Calculated properties

Al$_{2}$LaO$_{6}$Y (space group R32, No. 155), +1.2% [11$\bar{2}$0] uniaxial strain / r²SCAN+D3(BJ) (remark: without LO-TO splitting) / highest-frequency Γ mode without LO–TO splitting 769 1/cm
CoFeMn$_{2}$ (space group P4mm, No. 99), +1.5% (110) biaxial strain, out-of-plane dimension fixed / DFT-PBE / density of states N(E) averaged over approximately E$_{F}$ ± 0.2 eV 0.894 states/eV per atom / mean Fermi speed 1.944 10⁵ m/s / spin polarization near E$_{F}$ 56.05 % / maximum spin magnetic moment on a single atom 2.732 Bohr magnetons / E(ε) − E(0) 6.249 meV/atom / direction-averaged in-plane stress σ$_{ip}$ (positive for tension) 5.978 GPa